Computed values

r²SCAN gives the (001) surface of Lu6Sc5SiO17N in Cm a surface energy of 1.21 J/m².
r²SCAN predicts that trigonal CuTi$_{3}$S$_{6}$ in P-31m has a computed band gap of 0.00 eV.
r2SCAN+rVV10 predicts that tetragonal ZnAl$_{2}$GeAs$_{4}$ in I-4 has a shear modulus of 44 GPa and a Young's modulus of 111 GPa.
r²SCAN predicts that the (111) surface of tetragonal Tm$_{2}$CuAl in P4/mmm has a surface energy of 1.42 J/m².
r2SCAN+rVV10 predicts that Mo4PoTe7 in P-3m1 has a net moment of 0.00 μB per atom.
r²SCAN predicts that the (10-17) surface of rhombohedral Ag$_{4}$ScSn$_{3}$Te$_{8}$ in R-3m has a surface energy of 0.34 J/m².
r²SCAN gives monoclinic MnAu$_{6}$Al$_{2}$ in C2/m (remark: the magnetic order is undecided) a largest atomic moment of 4.19 μB, a magnetisation of 0.00 T, a size of the spin polarisation at Fermi level of 0.00 % and a lead of parallel spins over the best other order of -1 meV per magnetic atom.
r2SCAN+rVV10 gives RaNbO3 in P63/mmc a net moment of 0.00 μB per atom.
r²SCAN predicts that the (310) surface of BC2N in Cm has a surface energy of 1.16 J/m².
r2SCANh predicts that monoclinic La$_{8}$Ga$_{16}$O$_{35}$Te in Cm has a computed band gap of 3.20 eV.
r2SCAN+rVV10 gives trigonal MgIn$_{4}$Te$_{4}$ in P-3m1 a net moment of 0.00 μB per atom.
r2SCAN+rVV10 gives triclinic Na$_{2}$CuIn$_{3}$Hf$_{3}$S$_{12}$ in P-1 a net moment of 0.00 μB per atom.